DFT results

Formula; Space group; System; Theory; Defect formation energy [eV]
Ge3Si5; P-4m2; neutral Ge vacancy (site 2 of 2), 32-atom cell, Ge-rich; DFT-r2SCAN; 3.83
Ba2GeBi5; I4mm; neutral V_Bi defect (5-fold site), 32-atom cell, from the pure elements; MACE-MPA-0 (machine-learned potential); 0.55